Simulation summary

Within EAM (force field), the (010) surface of TaW3Ag (Cm) (4.6 Å film) is found to have a surface energy of 1.84 J/m².
CrFe2 (0 0 1) (No. 69) (film 5.9 angstroms in thickness) was studied in DFT-PBEsol (remark: not the ground state), where its surface energy equals 2.95 J/m².
The (001) surface of HfGe2 (Cmcm) (9.4 Å film) was studied in r2SCAN+rVV10 (remark: doubtful: it includes the strain energy of another functional's geometry), where its surface energy equals 1.43 J/m².
Within DFT (LDA), the (0 1 0) surface of titanium orthosilicate (TiSiO4) (No. 65) (film 9.4 angstroms in thickness) is found to have a surface energy of 1.51 J/m².